Simulation summary

Compound, Symmetry, Case, Functional, Remark, Result
hydroxylated m-HfO₂(1̄11) with 2.3 terminal and 2.3 bridging OH groups per nm², -, "band of the bend of CH bonded to two C and Hf (mixed with the C-C stretch of CH bonded to two C and Hf; the 4th highest in wavenumber of 6 such; 4 modes per cell) at the reacting site after the step O-H* + HfCp2Cl2 → O-Hf(C5H5)2Cl* + HCl, 1.3 nm² supercell", r2SCAN+rVV10, such values missed their lab check in r2SCAN+rVV10; the product may have lower forms, "harmonic freq. (intensity-weighted avg.) 1039 cm-1; harmonic freq. (deuterated, H → D) 793 cm-1"
"In-Ga-Zn oxide (amorphous, 2:1:2 metal atomic ratio)", -, "Ga atom (bonded to 4 O; 3.54 Å from the defect) at an O vacancy (charge +2; the missing O was bonded to 2 In and 1 Zn; nearest metals In at 2.2 Å, In at 2.3 Å, Zn at 2.5 Å, Zn at 2.9 Å and Ga at 3.5 Å)", r²SCAN, such values missed their lab check; a learned potential made the glass, ⁷¹Ga quadrupole coupling constant (C_Q) 24.2 MHz; electric-field-gradient (EFG) asymmetry η 0.47
α-cristobalite SiO₂(101) surface with 4.9 single silanol groups per nm², -, "O atom (in C9H22O4V; bonded to H and V; accepting 2 H bonds from O, donating an H bond to O) of the adsorbed product of the step O-H* + VO(OiPr)3 → O-V(OH)(OiPr)3*, at a coverage of 0.61/nm²", r2SCAN+rVV10, the product may have lower forms, "d(O–H) 0.97 Å; d(O–V) 1.90 Å; closest H···acceptor contact distance in hydrogen bonds received from O–H groups 1.75 Å; H···O distance of the donated hydrogen bond 1.82 Å; height along the surface normal, measured from the adsorbate-free slab's topmost heavy atom 0.6 Å"
polar Pca2₁ phase of ZrO₂ with 3.12 cat.% La and Cl on 1.56% of anion sites, -, "no applied stress, Zr₃₁LaO₆₃Cl quasirandom supercell (one configuration), homogeneous reversal via polar-spacer layer interchange", r2SCAN+rVV10, not checked against measurements; the band's highest image may be no saddle; another path to the same state is lower, ferroelectric switching barrier 93.9 meV per formula unit
"Si(100)-(2×1), with one H on each dimer atom", -, "band of the rock of CH3 bonded to O (mixed with the O-C stretch of CH3 bonded to O; 2 modes per cell) at the reacting site after the step Si-H* + Hf(MeCp)2Me(OMe) → Si-Hf(MeCp)2(OMe)* + CH4, 1.2 nm² cell", GGA-PBEsol, the product may have lower forms, harmonic freq. (intensity-weighted avg.) 1172 cm-1
"m-HfO₂ (1̄11) slab in vacuum (P21/c, 6 cation layers)", -, "with 2 H2O taken up on each face, doped with 1 La for Hf and 1 interstitial H per 44 Å² cell, dopants in the middle layers", r2SCAN+rVV10, not checked against measurements; sensitive to the arrangement of H; the k-mesh can miss a band edge, ionisation potential referenced to the higher of the two faces' vacuum levels 6.59 eV; E_vac − E_VBM at the surface with the lower E_vac 5.93 eV; electron affinity of the surface with the higher vacuum level 2.43 eV; lower-vacuum-level-side electron affinity 1.77 eV; calculated energy gap (counting any surface states) 4.2 eV
bare (111)-oriented platinum surface, -, "ordered monolayer of the amine C8H19N (R-NH2 → RNH2*, R = octyl), molecules packed at 5 per nm², 1 to a cell", rev-vdW-DF2, this kind of calculation missed its lab check; such changes were mostly too negative, coating-induced work function change -3.72 eV
elementary step hfac* + NH₃* → H(hfac)* + NH₂* over Rh(100), -, "Hhfac: hexafluoroacetylacetone (enol), hfac: hexafluoroacetylacetonate", harmonic transition-state theory on optB88-vdW//rev-vdW-DF2, the same calculation in rev-vdW-DF2 missed its lab check on barriers; a lower minimum lies just before the saddle, "log₁₀(k1/s⁻¹), forward step, per site with θ = 1 for each adsorbed reactant, T = 200 °C 4.3; log₁₀(k1/s⁻¹), forward step, per site with θ = 1 for each adsorbed reactant, T = 300 °C 5.4; log₁₀(k1/s⁻¹), forward step, per site with θ = 1 for each adsorbed reactant, T = 400 °C 6.3"
layer of N adatoms on Cu(100), -, 5.1 N/nm², RPBE on rescaled rev-vdW-DF2 geometries, "the same calculation in rev-vdW-DF2 missed its lab check on pure metals; metastable, as a structure with two adatoms bonded lies lower", "E_ads per N atom vs. gas-phase NH₃ − (3/2) H₂, negative when exothermic 1.70 eV"
zinc-blende SiGe, F-43m, "Hg on Si's site, an ordered alloy, charge 0, spin 1, about C3v symmetry, nucleus: Si with 4 Ge at 2.36 to 2.41 Å, 2.36 Å from the atom with the most spin, mean of 3 alike", HSE, the ground state is unsure, spin-up minus spin-down electron count in the atom's Voronoi cell 0.010 electrons; s-projected spin magnetization within the atom's PAW sphere -0.001 electrons; p-orbital spin population in the atom's PAW sphere 0.001 electrons; d-orbital spin population in the atom's PAW sphere 0.002 electrons
single Au atom adsorbed on Ru(0001) at a biaxial strain of −3%, -, -, transition-state theory on RPBE with r2SCAN+rVV10's prefactor, "not checked against measurements; only a scale, as the barrier is under 3 kT", adatom hop rate per path along the easy diffusion direction at 100 °C 8.5e+10 s⁻¹; adatom hop rate per path along the easy diffusion direction at 250 °C 1.7e+11 s⁻¹; adatom hop rate per path along the easy diffusion direction at 400 °C 2.5e+11 s⁻¹
zinc-blende AlAs, F-43m, "Be on Al's site next to a vacancy of As, charge 0, C3v symmetry, atom: the defect's Be, with 3 As as neighbours", r²SCAN, -, Einstein frequency along the stiffest axis (all other atoms fixed) 531 cm-1; middle principal Einstein frequency of the atom with the rest of the lattice held fixed 531 cm-1; lowest principal Einstein frequency of the atom with the rest of the lattice held fixed 289 cm-1
fluorinated α-Al₂O₃(0001) (15.3 bridging F/nm²) after adsorption of 4.4 HF/nm², -, surface unit cell of 1.37 nm², rev-vdW-DF2//r2SCAN+rVV10, "a rebuilt layer, which a real surface needn't reach", "change in the vacuum level from the unmodified surface, with potentials aligned deep in the slab 0.19 eV"
amorphous oxide of In and Zn in the atomic ratio 1:5, -, "O atom (bonded to 1 In and 3 Zn; 3.00 Å from the defect) at an O vacancy (charge +2; the missing O was bonded to 4 Zn; nearest metals Zn at 1.9 Å, Zn at 2.2 Å, Zn at 2.5 Å, Zn at 2.5 Å and Zn at 3.3 Å)", r²SCAN, "not checked against measurements; a learned potential made the glass; without the cell's charged background, about 0.2 eV higher per unit of positive charge; with the core hole its sign may differ", "O 1s XPS binding energy shift (initial-state approximation) referenced to the mean of all O sites in the defect-free film 0.01 eV; initial-state contribution to the O 1s binding energy shift, referenced to the same atom with no defect present 0.15 eV"
alpha-bismuth selenide, -, "substitutional P on the Se site (P(Se)), Wyckoff position 6c, coordinated by 3 Bi at an average distance of 2.85 Å, most favourable growth conditions, Δμ_P = 0 eV and Δμ_Se = -0.73 eV relative to the elemental phases", r2SCAN+rVV10 with HSE06 band edges, not checked against measurements, "defect formation energy ΔHD,q (q = +4, EF = EV) 0.82 eV; defect formation energy ΔHD,q (q = +3, EF = EV) 0.92 eV; defect formation energy ΔHD,q (q = +2, EF = EV) 1.30 eV; defect formation energy ΔHD,q (q = +1, EF = EV) 1.06 eV; defect formation energy ΔHD,q (q = -1, EF = EV) 1.22 eV; E_form (EF at midgap) 0.81 eV"
clean (100) facet of MgO, -, "ordered monolayer of the phosphonic acid C8H19O3P (R-PO(OH)2 → RPO3H* + H*, R = octyl, H* on a surface anion)", r2SCAN+rVV10 on rev-vdW-DF2 geometries, "this kind of calculation missed its lab check; at one density or more, protons moved, so the layer isn't quite the equation's product; at one density or more, the molecules pull a cation off the surface, and may etch it", "surface coverage that minimizes the energy per molecule (out of 3.25, 3.79 and 4.55) 4.55 molecules/nm²"
cubic yttrium oxide, No. 206, "substitutional Hf on the Y site complexed with an interstitial H atom (Hf(Y)–Hᵢ), charge -1, spin 1/2, on the Y site with 6 O at a mean 2.28 Å, about C1 symmetry, nucleus: Y with 6 O at 2.27 to 2.36 Å, 3.81 Å from the atom with the most spin", PBEsol on HSE06 geometries, -, spin-up minus spin-down electron count in the atom's Voronoi cell 0.127 electrons
tetragonal titanium trialuminide (Al₃Ti), No. 139, "unsupported Ø 1.06 nm nanowire with [001] axial orientation, made, D0₂₂ structure, 48 atoms per repeat, Al₃₆Ti₁₂", r²SCAN, "partly reconstructed from the ideal cut; magnetic here, unlike the bulk, perhaps spuriously; functionals differ widely on its moments; another spin state competes", maximum atomic magnetic moment 1.07 μ_B; min. on-site moment μ_min (negative if antiparallel to μ_max) -0.93 μ_B; sum of local magnetic moments per 48-atom cell 1.72 μ_B
amorphous SiOCN containing 11 atomic percent hydrogen (modeled as Si₄₀O₄₀N₁₈C₁₀H₁₄), -, "reaction Si-C + HBr → Si-Br + H-C of one molecule with one Si-C bond, attack at the Si of one SiO1C3 unit, 1.84 Å bond taken as typical, leaving C attached to 2 H and 2 Si at 105°, 109° and 114° to this bond", transition-state theory on r2SCAN+rVV10, not checked against measurements; the glass is a bond-switching model; the highest of 2 saddles; a higher saddle may lie on the way; no tunnelling or back reaction, "log₁₀ A (pre-exponential factor A in s⁻¹, with zero-point correction, 900 °C) 11.5"
aqueous Si-O bond scission in Si(CH₃)₂(OH)-OSiH₃ (low-k OSG cluster model) by 2 HF, -, "associative reaction path, 1 M etchant as a preformed complex, 3 added explicit waters", r2SCAN-D4/SMD//B3LYP-D4, this method missed its lab check, Gibbs free energy of activation ΔG‡ at 25 °C for the greatest climb from the reactants or any previously reached minimum 71.7 kJ/mol; log10 of the per-bond transition state theory rate in s⁻¹ at 25 °C with 1 M preformed etchant complex 0.2
zinc-blende GaAs, F-43m, "Ga on As's site next to N on As's site, charge -1, spin 1/2, about C1 symmetry, nucleus: Ga with 1 Ga at 2.45 Å and 3 As at 2.47 to 2.50 Å, 2.45 Å from the atom with the most spin", PBEsol on HSE06 geometries, the isotropic part lacks core polarization, isotropic hyperfine parameter a(⁶⁹Ga) 193 MHz; Ga-69 dipolar hyperfine constant A_dip (A∥ = A_iso + 2A_dip) 14.7 MHz
(010) facet of YF₃, -, "reaction Y* + 3 F* + 3 HBr(g) → Y vacancy + YBr3(g) + 3 HF(g) at a top Y atom (originally bonded to 8 F), surface unit cell of 1.66 nm²", RPBE//r2SCAN+rVV10, r2SCAN+rVV10 missed its lab check on which materials etch, total reaction energy per atom removed 3.68 eV
H₂ on a GaN(0001) slab with OH on three out of four top Ga atoms and H₂O on the others, -, "non-dissociative adsorption, θ = 0.95 nm⁻²", r2SCAN+rVV10, "not checked against measurements; the slab has an unscreened polarization field; the surface is metastable, as it has a lower form", adsorption energy E_ads (negative = exothermic) -0.07 eV
SiO2 on Si(001), -, "Si dangling bond (backed by three Si, a centre of the Pb family) near the interface, 0.9 Å into the Si from interface 1, total charge 0, reaction: Si-F + H2O → Si-OH + HF", HISS, one path at one site in one model; the products have a lower arrangement; not checked against measurements, "E_final − [E(isolated neutral passivated site) + E(H₂O, gas)] 0.47 eV"
hexagonal tungsten carbide (WC), No. 187, "Heᵢ migration, [001] direction (fastest transport), He partial pressure 1 bar, extrapolated from infinite dilution, compounds not considered", r2SCAN+rVV10 + harmonic transition-state theory on rescaled r2SCAN geometries and vibrations, not checked against measurements, log10 permeability in atoms/(m·s) at 100 °C -73.3; log10 permeability in atoms/(m·s) at 400 °C -33.5; log10 permeability in atoms/(m·s) at 800 °C -15.0
ordered Hf₀.₅Zr₀.₅O₂, No. 7, "substitutional W on the Hf site complexed with a vacancy on the O sublattice (W(Hf)–V(O)), polar orthorhombic phase, Hf and Zr in alternate (001) planes, charge -1, spin 1/2, on the O site with 1 Hf and 2 Zr at a mean 2.11 Å, about C1 symmetry, nucleus: O with 1 Hf at 2.06 Å, 1 W at 2.06 Å and 1 Zr at 2.26 Å, 2.06 Å from the atom with the most spin", r2SCAN on HSE06 geometries, this charge is never the stable one; the ground state is unsure; in a test radical the isotropic part was over 25% off the all-electron value, ¹⁷O isotropic hyperfine coupling constant -9.70 MHz; ¹⁷O anisotropic hfi parameter (A∥ − a)/2 -6.59 MHz
V_O in a-In-Ga-Zn-O (In:Ga:Zn = 3:1:2), -, "168-atom cell, configuration 4", r2SCAN + transition-state theory, a learned potential made the glass; not checked against measurements; corrected for the glass's own relaxation, "log10 D (cm²/s) at 100 °C, EF at the CBM, with trapping in charge state 0 -20.9"
Ru substituting for Ni at the coincidence interface of NiAl(110) with Ru(0001), -, "A = 0.93 nm² per solute, coincidence lattice of 8:15 surface meshes, azimuthal rotation 30°, Ru strained by -0.2% and -2.2%", r²SCAN, "not checked against measurements; an idealized interface, with no sites tried inside the Ru; the conductor would break within itself first", substitutional-solute segregation energy to the NiAl fracture surface from bulk NiAl (negative for favorable segregation) 0.04 eV
bare ZnO(101̄0) in the wurtzite structure, -, "ordered monolayer of the phosphonic acid C6H7O3P (R-PO(OH)2 → RPO3H* + H*, R = phenyl, H* on a surface anion), molecules packed at 3.98 per nm², 2 to a cell", BEEF-vdW on rev-vdW-DF2 geometries, "not checked against measurements; protons moved, so the layer isn't quite the equation's product", monolayer formation energy per molecule from the uncoated substrate and the vapor (negative values favorable) -2.76 eV
TiN(111) with a full NH adlayer extending the nitrogen sublattice, -, "C atom (in C6H18N3Zr; bonded to 3 H and N; one of 6 alike) of the adsorbed product of the step N-H* + Zr(NMe2)4 → N-Zr(NMe2)3* + HNMe2, at a coverage of 1.08/nm²", r2SCAN ΔSCF on r2SCAN+rVV10 geometries, not checked against measurements; an idealized termination; the product may have lower forms; the hole is probably overscreened in this small cell, "core-level C 1s binding-energy shift (relative to C bonded to 3 H and N in gaseous Zr(NMe2)4, a mean over 8 such atoms, after adding the adsorbate-free surface's work function) -2.31 eV; final-state (screening) part of the C 1s shift (relative to C bonded to 3 H and N in gaseous Zr(NMe2)4, a mean over 8 such atoms, after adding the adsorbate-free surface's work function) -1.29 eV"
the reaction SiH3CH3* → CH3* + SiH3* on Si-terminated PtSi(011) (axes b < a < c) precovered with 5.1 F per nm², -, 1.58 nm² cell, harmonic transition-state theory on RPBE//rev-vdW-DF2, -, "log10(sr) at 300 °C, with sr the reactive sticking coefficient without blocking by the layer -28.4"
2H-MoSe2, P63/mmc, Be on Mo's site, r2SCAN+rVV10 with HSE06 band edges, -, highest stable defect charge state 0.00 e; lowest charge state that is stable -2 e